compound, space group, method, result
Sc2TiO5, Cmc21, r2SCAN, density 3.63 g/cm³; energy above competing phases -6 meV/atom; cohesive energy 7.02 eV/atom
KSr4Ti2Ta6Ru16Sn8, I4/mmm, r2SCAN+rVV10, density 9.20 g/cm³; energy above competing phases 45 meV/atom
distorted antiperovskite Ca3AsN, -, r2SCAN, density 3.26 g/cm³; energy above competing phases -132 meV/atom; cohesive energy 4.08 eV/atom
W5N6, P63/mcm, r2SCAN+rVV10, density 14.50 g/cm³; energy above competing phases -3 meV/atom; cohesive energy 7.01 eV/atom; states at Fermi level 0.07 per eV per atom